hybrid DFT (HSE06) predicts that Sc4CS3 in I4/mmm has a volume per atom of 16.4 Å³ per atom.
HSEsol gives a neutral Ge vacancy defect (4-fold site) in LaPtGe2 in P21/m (32 atoms per supercell) an average DOS within approximately ±0.4 eV of the Fermi level of 0.348 states/eV per atom.